r2SCAN run on α-quartz SiO2 in P3221, Al on Si's site next to S on O's site, charge +3, C1 symmetry, local vibrational mode: the only one, mainly a stretch of O-S, in a phonon gap (remark: its lab check passed, but had no case like this; the structure may be metastable in r2SCAN) finished: Δω_harm (³²S → ³⁴S, defect S atom) = -7.1 cm^-1, harmonic isotopic shift on replacing ¹⁶O with ¹⁸O at a site 1.57 Å from the defect's S = -32.6 cm^-1
r2SCAN run on rhombohedral LaAlO3, N-Mg pair (NO–MgAl), charge +2, C1 symmetry, local vibrational mode: the 2nd highest of 2 found about its light atoms (remark: its lab check passed, but had no case like this) finished: isotopic shift in harmonic frequency on replacing the defect's ¹⁴N with ¹⁵N = -5.8 cm^-1, ¹⁶O → ¹⁸O isotope shift of the harmonic frequency for a nearby O atom = -26.5 cm^-1
r2SCAN run on cubic ZnS, S-on-Zn antisite defect (SZn), charge +2, Cs symmetry, local vibrational mode: the highest of 3 found about its light atoms, mainly a stretch of S-S (remark: the structure may be metastable in r2SCAN; the ground state's spin is unsure; the defect has a further local mode, which wasn't calculated) finished: Δω_harm (³²S → ³⁴S, defect S atom) = -7.7 cm^-1, isotope shift of the harmonic wavenumber (³⁴S in place of ³²S at an S 1.98 Å from the defect's S) = -7.8 cm-1
r2SCAN run on zinc-blende InP in F-43m, O on P's site next to Si on In's site, charge +2, Cs symmetry, local vibrational mode: the 6th highest of 7 found about its light atoms, in a phonon gap (remark: its lab check passed, but had no case like this; the defect has a further local mode, which wasn't calculated) finished: ν_harm(¹⁸O) − ν_harm(¹⁶O) for isotopic substitution of the defect O = -3.6 cm^-1, harmonic vibrational frequency shift on substituting ³⁰Si for the defect's ²⁸Si = -0.8 cm^-1
r2SCAN run on zincblende AlAs, Si-O pair (SiAl–OAs), charge 0, C3v symmetry, local vibrational mode: the 4th highest of 8, 2-fold degenerate, in a phonon gap (remark: its lab check passed, but had no case like this) finished: harmonic vibrational frequency shift on substituting ³⁰Si for the defect's ²⁸Si = -2.0 cm^-1
r2SCAN run on B1 MgO, B-Al pair (BMg–AlMg), charge +1, Cs symmetry, local vibrational mode: the highest of 3 (remark: its lab check passed, but had no case like this) finished: Δω_harm (¹¹B→¹⁰B at defect B) = 26.1 cm^-1
r2SCAN run on wurtzite GaN in P63mc, Mn-B pair (MnGa–BGa), charge +1, C1 symmetry, local vibrational mode: the 2nd highest of 10 (remark: may lie within the host's longitudinal optical band) finished: Δω_harm (¹¹B→¹⁰B at defect B) = 14.6 cm^-1
r2SCAN run on wurtzite AlN in P63mc, B on Al's site next to Li on Al's site, charge -2, C1 symmetry, local vibrational mode: the only one, mainly a stretch of N-B (remark: may lie within the host's longitudinal optical band) finished: Δω_harm (¹¹B→¹⁰B at defect B) = 17.6 cm^-1
r2SCAN run on zincite (ZnO), Na-N pair (NaZn–NO), charge +4, C1 symmetry, local vibrational mode: the 2nd highest of 5 found about its light atoms, mainly a stretch of O-N (remark: its lab check passed, but had no case like this; further local modes may be missing) finished: isotopic shift in harmonic frequency on replacing the defect's ¹⁴N with ¹⁵N = -26.4 cm^-1, harmonic isotopic shift on replacing ¹⁶O with ¹⁸O at a site 1.27 Å from the defect's N = -24.6 cm^-1
r2SCAN run on 3C-SiC, H-H pair (H_i–H_i), 3C polytype, charge 0, Cs symmetry, local vibrational mode: the 2nd highest of 5, mainly a stretch of Si-H finished: isotope shift of the harmonic frequency on replacing both H atoms of the defect with D = -641.5 cm^-1, harmonic H/D frequency ratio with both H atoms of the defect replaced by D = 1.396, ²⁸Si→³⁰Si isotope shift of the harmonic frequency for one Si atom 1.47 Å from the defect's H = -1.5 cm^-1